crystal  space group  case  theory  remark  result
aluminium nitride  -  substitutional chromium impurity at the aluminum site, total magnetization (μB): 4 for q = -1, 5 for q = -2  HISS + one-dimensional multiphonon theory with HSE06 coupling  such values missed their lab check badly, and real capture can be far faster  electron capture cross section by direct multiphonon emission at 300 K for the defect in charge state -1 6.5e-18 cm²
CH₃OH* → CH₃O* + H* on ethylbenzene-precovered Ru(101̄5) (1.8 molecules/nm²)  -  1.69 nm² cell, PhEt: ethylbenzene  harmonic transition-state theory on rev-vdW-DF2  this method missed its lab check on clean surfaces' barriers  log10 k_f(200 °C) in s⁻¹ 10.6; log10 k_f(300 °C) in s⁻¹ 10.9; log10 k_f(400 °C) in s⁻¹ 11.1; log10 of the reverse rate constant in s⁻¹ at 300 °C, per site at unit coverages 0.9
single fluorine atom on a suspended single-layer 1H-WS₂ membrane with one sulfur atom missing from its upper side  -  -  rev-vdW-DF2 on r2SCAN+rVV10 geometries  barely checked against measurements  energy required to remove the atom from its most stable site to the free-atom state 4.19 eV; deepest-site binding energy relative to ½ F₂ (negative if favourable) -3.01 eV; ΔE_trap at the deepest site (relative to a pristine-sheet adatom, negative if trapped) -2.51 eV
calcium disilicide  R3̄m  defect pair of a silicon monovacancy and the chlorine interstitial, 6c-site Si vacancy, first neighbor Si at 2.38 Å  r2SCAN + defect scattering theory  not checked against measurements  isotropic average of the dilute-limit defect resistivity per at.% 114 μΩ cm per at.%; residual resistivity increase per at.% of defects along [100], dilute limit 105 μΩ cm per at.%; out-of-plane (c-axis) residual resistivity per at.%, dilute limit 132 μΩ cm per at.%
Pmc2₁ MgZnO₂ with an In-for-Zn substitution level of 3.12% (6.6×10²⁰ cm⁻³)  -  ordered alloy, periodic dopants in charge state q = 0, undoped lattice parameters from r2SCAN, w/o SOC  DFT (r2SCAN)  not checked against measurements  height of the Fermi level above the conduction band bottom 0.697 eV
Si(111):CH₃ (one CH₃ bound to each first-layer Si)  -  etch step (*Si)3Si(CH3) + HBr(g) → (*Si)2SiBr(CH3) + *SiH (HBr breaking the Si-Si back bond), 1.15 nm² supercell  r2SCAN+rVV10  its k-points omit Γ, so the gap may be too wide  vacuum-aligned HOMO level of the starting slab -4.10 eV; LUMO level of the slab before the etch step (E_vac = 0) -2.71 eV; top of the slab's occupied states relative to vacuum at the end of the step, with any evolved gas removed -4.35 eV; E_LUMO − E_vac of the slab (after the step, any gaseous product desorbed) -2.91 eV
hydroxylated α-Al₂O₃(0001), with 15.3 bridging OH per nm²  -  reaction O-AlMeCl* + N2O → O-AlCl(OMe)* + N2 (oxidant's insertion; following O-H* + AlMe2Cl → O-AlMeCl* + CH4; the grafted Al is bonded to one O and two OH of the surface), 1.37 nm² surface cell  r2SCAN+rVV10  charges from the smooth valence density  net charge on the reacting Al atom from Bader analysis of the transition state 2.47 e; net charge on the reacting C atom from Bader analysis of the transition state -0.38 e; net charge on the reacting N atom from Bader analysis of the transition state 0.05 e; net charge on the reacting O atom from Bader analysis of the transition state -0.61 e
gaseous SnHI  -  name: hydridoiodotin  binary-encounter-Bethe (BEB) theory on G0W0 levels//ωB97X-D3(BJ)  not checked against measurements  total cross section for ionization by electron impact at 70 eV 10.7 Å²; total cross section for ionization by electron impact at 100 eV 9.56 Å²; total cross section for ionization by electron impact at 200 eV 6.72 Å²; total cross section for ionization by electron impact at 500 eV 3.59 Å²; total cross section for ionization by electron impact at 1000 eV 2.09 Å²